Relaxed structures from a DFT study of O on N's site at the threading screw (c-type) dislocation in AlN (P63mc)

They can include metastable forms and reference structures, such as a clean host or a free molecule. Learned potentials proposed many of the starting structures, and made any amorphous part.

The defect in the dipole's cell (Al336N335O, charge +1), relaxed in r2SCAN:
672
Lattice="17.0646 -18.8737 2.4891 20.2065 18.8737 -2.4891 0 0 9.9566" pbc="T T T"
N 26.646 11.686 -1.416
N 17.374 11.678 -1.321
N 15.825 14.348 -1.292
N 20.461 11.693 -1.199
N 23.554 11.697 -1.233
N 18.907 14.405 -1.082
Al 14.228 9.888 -1.022
N 22.008 14.405 -1.04
Al 26.67 9.886 -0.873
Al 15.799 7.221 -0.826
Al 25.107 7.203 -0.751
Al 17.351 9.881 -0.763
Al 15.793 12.541 -0.816
N 20.445 17.107 -0.78
Al 18.899 7.188 -0.65
Al 20.454 9.885 -0.651
Al 23.56 9.893 -0.69
Al 25.121 12.582 -0.672
Al 17.344 4.503 -0.562
Al 22.005 7.191 -0.625
Al 18.903 12.579 -0.612
Al 22.011 12.584 -0.568
Al 20.448 4.497 -0.474
Al 23.558 4.498 -0.531
Al 17.341 15.261 -0.485
Al 20.458 15.274 -0.375
Al 22.001 1.807 -0.236
N 34.328 1.798 -0.221
N 4.91 4.511 -0.107
Al 1.797 0.887 0.1
Al 4.897 0.887 0.094
N 7.978 4.622 0.094
Al 14.116 -0.922 0.194
Al 7.94 0.933 0.249
Al 35.946 0.88 0.157
N 31.009 1.723 0.188
N 9.333 2.081 0.171
N 32.81 4.485 0.236
Al 26.516 -0.938 0.268
Al 32.755 0.881 0.315
N 9.598 7.217 0.398
Al 15.767 -3.58 0.489
Al 25.066 -3.598 0.505
Al 6.454 3.601 0.481
N 11.158 9.908 0.54
N 11.067 -4.5 0.6
Al 29.568 -1.5 0.59
N 11.158 4.51 0.584
N 29.76 -4.499 0.681
Al 11.062 1.504 0.67
N 29.69 4.514 0.68
Al 12.667 -3.527 0.822
Al 7.979 6.356 0.804
N 12.709 7.212 0.756
Al 26.596 -6.347 0.883
Al 28.044 -3.772 0.934
Al 31.281 3.558 0.935
Al 9.447 3.777 0.88
N 28.183 7.2 0.881
N 14.257 9.909 0.88
N 12.872 1.964 1.033
N 26.632 9.882 1.027
N 7.98 -4.482 1.057
N 26.589 4.527 1.113
N 14.28 4.557 1.092
N 15.815 7.214 1.074
N 25.071 7.203 1.146
N 17.363 9.897 1.135
N 15.813 12.595 1.079
Al 11.133 -6.282 1.18
N 31.337 -1.896 1.178
N 9.564 -1.732 1.223
Al 11.117 6.309 1.163
N 18.9 7.182 1.25
N 20.45 9.895 1.249
N 23.539 9.902 1.21
N 25.092 12.6 1.23
Al 9.574 -8.986 1.322
Al 29.732 -6.298 1.272
N 28.098 1.859 1.262
N 17.344 4.474 1.338
Al 29.776 6.301 1.287
N 21.991 7.186 1.276
Al 12.671 9.002 1.316
N 18.909 12.604 1.286
N 21.999 12.604 1.332
N 4.903 -4.472 1.35
N 20.439 4.473 1.427
N 23.532 4.481 1.371
N 17.363 15.307 1.408
Al 9.568 -3.613 1.511
N 6.429 -1.771 1.53
N 25.059 1.78 1.548
Al 28.221 8.992 1.469
Al 14.221 11.691 1.48
N 20.455 15.304 1.523
Al 8.019 -6.296 1.553
Al 31.301 -3.658 1.639
N 15.768 1.749 1.573
Al 12.702 3.684 1.554
Al 28.172 3.708 1.593
Al 14.234 6.345 1.572
Al 26.646 6.328 1.639
Al 15.786 9.005 1.622
N 3.349 -1.767 1.676
N 34.378 -1.755 1.667
N 18.878 1.768 1.661
N 21.982 1.77 1.666
Al 25.101 8.995 1.719
Al 26.655 11.657 1.667
Al 29.589 1.023 1.839
Al 17.332 6.295 1.809
Al 18.896 8.983 1.8
Al 22.001 8.989 1.834
Al 17.349 11.676 1.756
Al 23.558 11.687 1.846
Al 15.799 14.352 1.764
Al 6.472 -3.605 1.918
Al 15.77 3.606 1.909
Al 25.093 3.616 1.949
Al 20.443 6.29 1.908
Al 23.547 6.298 1.856
Al 20.453 11.682 1.877
N 17.301 -0.931 1.983
N 20.42 -0.925 1.97
N 23.517 -0.928 1.998
N 1.792 0.926 2
N 4.898 0.934 1.999
N 35.941 0.928 2.05
Al 18.902 14.373 1.995
Al 22.01 14.378 2.037
Al 3.362 -3.598 2.082
N 14.093 -0.976 2.114
N 26.537 -0.927 2.122
O 29.231 -0.675 2.068
N 7.945 0.946 2.114
Al 18.88 3.599 2.067
Al 21.989 3.6 2.079
Al 7.884 -0.881 2.224
Al 10.672 -0.71 2.204
Al 14.135 0.946 2.182
Al 26.547 0.906 2.222
N 32.754 0.958 2.218
N 18.86 -14.377 2.339
N 18.872 -3.612 2.251
N 21.988 -3.612 2.266
Al 32.764 -0.954 2.298
Al 4.896 -0.907 2.341
Al 17.314 0.909 2.328
Al 23.525 0.913 2.343
Al 20.457 17.067 2.292
N 15.73 -14.384 2.441
N 20.43 -6.295 2.432
N 15.752 -3.619 2.385
N 25.103 -3.61 2.411
Al 1.802 -0.908 2.387
Al 35.956 -0.911 2.395
Al 20.427 0.909 2.358
N 10.975 1.007 2.435
N 6.471 3.627 2.386
N 17.309 -11.692 2.519
N 20.423 -11.678 2.485
N 18.872 -8.991 2.518
N 21.981 -8.974 2.548
N 17.318 -6.302 2.488
N 23.549 -6.296 2.526
N 23.523 -11.638 2.602
N 15.763 -9.006 2.634
N 14.192 -11.687 2.701
N 25.105 -8.979 2.73
N 14.208 -6.34 2.69
N 12.638 -3.68 2.728
Al 15.74 -1.768 2.722
Al 18.865 -1.782 2.656
Al 21.969 -1.782 2.669
Al 3.352 1.785 2.681
N 9.552 3.704 2.739
N 8.025 6.334 2.704
N 26.662 -6.287 2.784
N 28.207 -3.588 2.79
Al 25.044 -1.776 2.787
Al 6.434 1.79 2.776
Al 34.403 1.765 2.817
N 31.296 3.692 2.819
Al 17.313 -15.295 2.888
Al 20.419 -15.292 2.86
N 12.642 -8.993 2.889
Al 20.428 -4.478 2.904
Al 18.874 -12.596 3.037
N 11.076 -11.68 3.005
Al 17.327 -4.48 2.961
Al 23.533 -4.479 2.986
Al 28.11 -1.721 3.024
Al 9.491 1.858 3.044
Al 4.907 4.49 2.968
Al 14.202 -15.3 3.072
Al 15.77 -12.599 3.145
Al 21.971 -12.581 3.079
Al 17.332 -9.899 3.146
Al 20.427 -9.885 3.106
Al 18.881 -7.184 3.066
Al 21.977 -7.173 3.091
N 11.086 -6.301 3.081
N 11.159 6.285 3.064
Al 23.517 -9.861 3.219
N 9.535 -8.988 3.22
Al 15.79 -7.206 3.192
N 29.782 -6.245 3.174
Al 14.243 -4.538 3.173
Al 7.976 4.53 3.225
N 29.741 6.307 3.188
N 12.71 8.981 3.216
Al 14.228 -9.893 3.33
Al 25.078 -7.179 3.27
Al 26.621 -4.473 3.269
Al 12.726 -1.957 3.313
Al 32.898 4.54 3.282
Al 12.666 -12.589 3.395
N 9.425 -3.721 3.381
Al 31.429 1.962 3.393
N 28.193 8.993 3.368
N 14.268 11.682 3.377
Al 26.635 -9.868 3.47
Al 12.681 -7.2 3.478
N 7.958 -6.326 3.453
N 12.67 3.529 3.451
N 28.101 3.741 3.456
N 14.249 6.277 3.466
N 26.611 6.333 3.539
Al 9.566 7.2 3.468
N 15.809 8.98 3.52
Al 11.124 -9.891 3.628
Al 28.189 -7.172 3.58
N 31.341 -3.515 3.55
N 25.082 8.998 3.618
Al 11.125 9.896 3.619
N 26.637 11.674 3.568
N 15.855 14.361 3.649
Al 11.102 -4.511 3.666
N 29.685 1.307 3.659
Al 11.074 4.502 3.682
N 17.349 6.27 3.708
N 18.91 8.973 3.699
N 22 8.984 3.735
N 17.378 11.672 3.651
N 23.552 11.701 3.746
Al 9.569 -7.204 3.839
Al 29.713 -4.464 3.771
N 6.43 -3.572 3.828
N 10.965 -1.368 3.799
N 15.787 3.564 3.8
Al 29.77 4.525 3.768
N 20.447 6.271 3.807
N 23.537 6.278 3.757
Al 12.662 7.194 3.846
N 20.462 11.689 3.778
N 25.08 3.578 3.856
N 18.922 14.393 3.896
N 22.015 14.405 3.938
N 3.341 -3.57 3.982
N 18.887 3.572 3.966
N 21.986 3.572 3.978
Al 28.217 7.209 3.952
Al 14.226 9.883 3.959
N 7.904 -0.863 4.071
N 14.127 0.867 4.096
N 26.574 0.871 4.073
Al 14.198 4.488 4.146
Al 26.663 9.881 4.11
Al 15.805 12.545 4.149
Al 7.97 -4.59 4.174
Al 9.288 -2.051 4.204
N 4.881 -0.873 4.24
N 32.815 -0.867 4.214
N 17.312 0.877 4.221
N 23.534 0.88 4.243
Al 28.005 2.013 4.151
Al 26.615 4.587 4.233
Al 15.776 7.189 4.151
Al 25.09 7.22 4.232
Al 17.346 9.871 4.213
N 20.475 17.105 4.194
N 1.796 -0.877 4.285
N 35.964 -0.873 4.288
N 20.432 0.88 4.256
Al 12.461 1.767 4.252
Al 18.888 7.182 4.326
Al 20.45 9.882 4.327
Al 23.553 9.898 4.29
Al 25.121 12.585 4.307
Al 4.905 -4.5 4.429
Al 17.315 4.492 4.413
Al 23.542 4.501 4.449
Al 21.995 7.192 4.355
Al 18.907 12.57 4.367
Al 22.012 12.585 4.411
Al 20.435 4.494 4.504
Al 17.366 15.252 4.491
Al 31.371 -1.926 4.555
N 15.808 -1.824 4.617
N 18.899 -1.81 4.555
N 22.019 -1.807 4.569
N 3.377 1.811 4.581
Al 15.709 1.802 4.593
Al 20.469 15.272 4.601
Al 6.435 -1.804 4.667
N 25.172 -1.8 4.69
Al 34.407 -1.812 4.698
N 6.515 1.813 4.677
Al 18.865 1.805 4.73
Al 21.985 1.807 4.747
Al 25.094 1.808 4.67
N 34.451 1.818 4.713
N 17.308 -15.263 4.787
N 20.423 -15.26 4.76
N 20.45 -4.496 4.805
Al 3.352 -1.806 4.76
N 18.875 -12.578 4.937
N 17.335 -4.507 4.86
N 23.58 -4.492 4.889
N 28.429 -1.766 4.898
N 9.696 1.862 4.901
N 4.936 4.502 4.871
N 14.19 -15.264 4.965
N 15.759 -12.579 5.044
N 21.987 -12.565 4.981
N 17.329 -9.898 5.046
N 20.438 -9.88 5.007
N 18.887 -7.194 4.967
N 22.002 -7.181 4.992
Al 20.449 -0.884 5.047
N 23.548 -9.865 5.118
N 15.79 -7.229 5.091
N 14.269 -4.615 5.069
N 12.915 -2.074 5.146
Al 17.351 -0.883 5.055
Al 23.57 -0.877 5.081
Al 1.825 0.887 5.079
Al 4.936 0.884 5.083
Al 36.006 0.884 5.132
N 8.056 4.52 5.115
Al 17.312 -17.091 5.193
N 14.211 -9.881 5.228
N 25.124 -7.184 5.166
N 26.72 -4.481 5.157
Al 14.309 -0.926 5.22
Al 26.776 -0.895 5.18
Al 8.128 0.926 5.179
N 31.57 2.06 5.209
N 32.898 4.597 5.184
N 12.653 -12.542 5.286
Al 18.893 -3.578 5.33
Al 22 -3.577 5.342
Al 18.874 -14.393 5.416
N 26.672 -9.878 5.368
N 12.651 -7.205 5.38
Al 32.968 0.93 5.35
N 9.611 7.199 5.366
Al 15.773 -14.395 5.518
N 11.093 -9.885 5.528
N 28.244 -7.188 5.476
Al 20.438 -6.275 5.511
Al 15.795 -3.595 5.45
Al 25.113 -3.572 5.5
Al 6.478 3.584 5.475
N 11.158 9.887 5.518
Al 17.333 -11.696 5.597
Al 20.427 -11.684 5.563
Al 18.884 -8.985 5.595
Al 21.979 -8.971 5.629
Al 17.342 -6.286 5.562
Al 23.543 -6.273 5.608
N 11.09 -4.501 5.565
Al 11.187 -1.496 5.649
Al 29.865 1.415 5.596
N 11.178 4.505 5.575
Al 23.515 -11.663 5.689
Al 15.797 -9.002 5.714
N 9.539 -7.198 5.739
N 29.837 -4.485 5.663
N 29.759 4.507 5.672
N 12.706 7.194 5.743
Al 14.238 -11.673 5.776
Al 25.085 -8.976 5.806
Al 14.271 -6.347 5.783
Al 26.65 -6.275 5.849
Al 28.232 -3.498 5.842
Al 9.579 3.532 5.801
Al 8.018 6.298 5.775
Al 12.802 -3.77 5.856
N 28.191 7.208 5.853
N 14.261 9.884 5.858
Al 12.681 -8.992 5.967
N 9.376 -1.956 6.016
N 28.075 1.939 5.983
Al 31.44 3.731 5.984
N 14.268 4.487 6.028
N 15.811 7.188 6.047
N 26.645 9.902 6.009
N 15.851 12.533 6.047
Al 11.129 -11.672 6.09
Al 11.132 -6.298 6.145
N 7.968 -4.548 6.078
N 26.62 4.545 6.133
N 25.081 7.21 6.131
N 17.372 9.87 6.111
N 12.684 1.739 6.193
Al 11.114 6.286 6.153
N 18.905 7.174 6.227
N 20.457 9.89 6.228
N 23.545 9.906 6.189
N 25.105 12.61 6.206
Al 9.576 -8.987 6.298
Al 29.739 -6.28 6.258
N 4.904 -4.466 6.329
N 17.346 4.475 6.316
N 23.549 4.47 6.35
Al 29.782 6.309 6.255
N 21.998 7.183 6.256
Al 12.673 8.986 6.294
N 18.92 12.592 6.268
N 22.008 12.605 6.311
N 31.438 -1.832 6.385
N 20.449 4.47 6.405
Al 28.23 9 6.446
Al 14.236 11.665 6.447
N 17.382 15.288 6.397
Al 9.546 -3.675 6.537
N 15.818 1.775 6.497
Al 12.68 3.619 6.483
Al 14.229 6.299 6.525
N 20.47 15.303 6.5
Al 8.014 -6.336 6.556
N 34.471 -1.78 6.599
N 6.48 -1.742 6.564
N 25.14 1.742 6.573
N 18.9 1.77 6.632
N 22.01 1.766 6.648
Al 28.202 3.654 6.552
Al 26.66 6.339 6.629
Al 15.788 8.984 6.595
Al 26.679 11.69 6.645
Al 31.34 -3.704 6.653
N 3.37 -1.764 6.661
Al 25.111 9.005 6.698
Al 17.369 11.644 6.735
Al 17.336 6.292 6.787
Al 23.558 6.293 6.832
Al 18.904 8.973 6.779
Al 22.009 8.987 6.812
Al 23.57 11.692 6.823
Al 15.856 14.263 6.765
Al 6.479 -3.6 6.898
N 20.454 -0.924 6.947
Al 15.777 3.609 6.886
Al 25.119 3.601 6.923
Al 20.449 6.287 6.886
Al 20.465 11.678 6.857
N 17.349 -0.93 6.96
N 23.577 -0.932 6.974
N 1.819 0.927 6.98
N 4.942 0.935 6.978
N 35.985 0.927 7.037
Al 18.889 3.6 7.041
Al 18.922 14.364 6.974
Al 22.025 14.379 7.015
N 17.329 -17.062 7.093
Al 3.369 -3.596 7.065
N 26.795 -0.996 7.1
N 14.304 -0.94 7.085
N 8.151 0.981 7.1
Al 22.002 3.597 7.059
N 18.889 -3.612 7.231
N 22.004 -3.613 7.241
Al 8.115 -0.941 7.169
Al 30.176 -0.811 7.152
Al 11.573 0.722 7.176
Al 14.363 0.887 7.193
Al 26.771 0.936 7.164
N 32.935 0.916 7.214
N 18.879 -14.376 7.317
Al 4.936 -0.905 7.324
Al 33.017 -0.91 7.33
Al 17.354 0.911 7.301
Al 20.45 0.909 7.334
Al 23.568 0.908 7.317
N 29.961 0.901 7.338
Al 20.479 17.065 7.277
N 15.765 -14.368 7.418
N 20.439 -6.297 7.411
N 15.777 -3.621 7.356
N 25.124 -3.623 7.394
N 11.276 -0.995 7.409
Al 1.825 -0.907 7.367
Al 36.008 -0.912 7.377
N 6.492 3.622 7.371
N 17.322 -11.685 7.498
N 20.435 -11.682 7.464
N 18.879 -8.991 7.496
N 21.99 -8.985 7.528
N 17.328 -6.303 7.464
N 23.554 -6.3 7.507
N 23.546 -11.673 7.585
N 15.774 -8.994 7.614
Al 18.895 -1.782 7.637
Al 22 -1.783 7.642
N 14.219 -11.651 7.677
N 25.106 -8.998 7.703
N 14.225 -6.325 7.683
N 26.663 -6.337 7.739
N 12.697 -3.695 7.715
N 28.234 -3.693 7.739
Al 15.814 -1.785 7.743
Al 25.12 -1.773 7.718
Al 3.379 1.785 7.656
Al 6.506 1.773 7.711
N 9.608 3.686 7.706
N 8.037 6.342 7.667
Al 20.437 -15.293 7.838
Al 34.449 1.781 7.832
Al 17.334 -15.292 7.867
N 12.648 -8.981 7.868
Al 17.342 -4.485 7.936
Al 20.439 -4.479 7.882
N 31.32 3.61 7.872
Al 14.238 -15.277 8.029
Al 18.884 -12.595 8.016
N 11.093 -11.662 7.992
Al 18.887 -7.185 8.045
N 11.091 -6.275 8.046
Al 23.54 -4.48 7.968
Al 12.757 -1.849 8.017
Al 4.918 4.482 7.95
Al 15.784 -12.586 8.121
Al 21.982 -12.592 8.061
Al 17.338 -9.895 8.126
Al 20.432 -9.889 8.085
Al 21.982 -7.18 8.069
Al 31.308 1.76 8.144
N 11.162 6.305 8.055
Al 23.526 -9.885 8.194
N 9.541 -8.968 8.199
Al 15.801 -7.199 8.18
Al 25.077 -7.202 8.239
N 29.783 -6.3 8.159
Al 14.272 -4.521 8.201
Al 26.624 -4.54 8.202
Al 8.004 4.541 8.154
N 29.737 6.274 8.155
N 12.712 8.99 8.194
Al 14.239 -9.873 8.311
Al 28.1 -1.971 8.298
Al 9.519 1.963 8.294
Al 32.904 4.493 8.302
N 28.197 8.982 8.346
N 14.264 11.682 8.349
Al 12.705 -12.535 8.38
Al 26.634 -9.888 8.445
N 9.578 -3.519 8.435
N 12.822 3.727 8.353
N 14.289 6.332 8.427
Al 12.684 -7.188 8.452
N 7.999 -6.268 8.45
N 31.446 -3.754 8.506
N 28.181 3.538 8.467
N 26.641 6.291 8.525
Al 9.566 7.201 8.451
N 15.819 8.999 8.496
Al 11.127 -9.875 8.609
Al 28.184 -7.198 8.561
Al 11.145 4.515 8.641
N 25.094 8.989 8.596
Al 11.121 9.886 8.597
Al 11.175 -4.493 8.663
Al 29.75 -4.523 8.744
Al 29.787 4.493 8.744
N 17.361 6.28 8.69
N 23.547 6.273 8.732
N 18.914 8.977 8.68
N 22.004 8.983 8.713
Al 9.587 -7.184 8.83
N 6.461 -3.557 8.789
N 29.885 -1.419 8.769
N 11.281 1.377 8.774
N 15.817 3.578 8.796
N 25.092 3.563 8.819
N 20.455 6.273 8.785
Al 12.679 7.207 8.812
N 18.906 3.573 8.941
Al 28.227 7.197 8.939
N 3.361 -3.568 8.963
N 14.341 0.869 9.041
N 21.999 3.572 8.957
Al 8.052 -4.481 9.131
N 8.122 -0.86 9.084
N 26.694 0.842 9.093
Al 14.278 4.595 9.144
Al 9.791 -1.76 9.241
N 4.936 -0.872 9.216
N 32.95 -0.898 9.185
N 17.364 0.877 9.201
N 20.449 0.879 9.233
N 23.551 0.872 9.212
Al 12.958 2.057 9.177
Al 26.653 4.521 9.183
Al 31.555 -2.063 9.29
N 1.816 -0.878 9.266
N 35.99 -0.881 9.278
Al 4.936 -4.488 9.404
Al 28.187 1.882 9.355
N 18.862 -1.81 9.537
N 21.969 -1.814 9.54
Al 6.541 -1.797 9.583
N 15.727 -1.81 9.645
N 25.037 -1.831 9.61
N 3.345 1.813 9.555
N 6.437 1.829 9.607
Al 15.813 1.809 9.633
Al 25.121 1.805 9.605
N 20.435 -15.26 9.738
Al 3.387 -1.803 9.731
Al 34.457 -1.826 9.727
Al 18.897 1.808 9.716
N 17.319 -15.262 9.768
N 17.306 -4.501 9.839
N 20.426 -4.499 9.783
N 14.205 -15.264 9.934
N 18.875 -12.576 9.916
N 18.873 -7.192 9.946
N 23.537 -4.51 9.867
N 12.544 -1.856 9.875
N 15.759 -12.577 10.022
N 21.988 -12.573 9.961
N 17.319 -9.89 10.026
N 20.431 -9.883 9.985
N 21.985 -7.189 9.969
Al 17.308 -0.881 10.045
Al 20.417 -0.884 10.026
N 23.537 -9.878 10.092
N 15.762 -7.202 10.077
N 25.086 -7.228 10.14
N 26.597 -4.625 10.101
N 14.188 -4.517 10.092
N 27.885 -2.112 10.112
Al 23.5 -0.884 10.05
Al 17.335 -17.089 10.176
N 14.202 -9.885 10.211
N 12.651 -12.577 10.282
N 26.666 -9.883 10.347
Al 18.871 -3.578 10.308
Al 21.973 -3.58 10.321
Al 18.881 -14.392 10.394
N 12.635 -7.199 10.35
Al 15.777 -14.392 10.493
Al 20.427 -11.687 10.541
N 11.09 -9.893 10.508
N 28.222 -7.204 10.465
Al 17.328 -6.28 10.545
Al 20.425 -6.277 10.489
Al 17.33 -11.692 10.575
Al 18.878 -8.983 10.574
Al 21.972 -8.976 10.604
Al 23.524 -6.286 10.581
Al 23.517 -11.671 10.659
Al 15.783 -8.99 10.694
N 9.542 -7.192 10.726
Al 14.233 -11.683 10.76
Al 25.069 -8.999 10.785
Al 14.228 -6.295 10.755
Al 12.676 -8.986 10.946
Al 11.123 -11.686 11.064
N 17.286 -17.066 12.077
